Computed values

1. orthorhombic DyCr<sub>6</sub>Ge<sub>6</sub> (space group Amm2): r2SCAN meta-GGA DOS at the Fermi level 0.32 per eV per atom
2. La2Mg2Sb3 (space group C2/m): r2SCAN+rVV10 DOS at the Fermi level 0.59 per eV per atom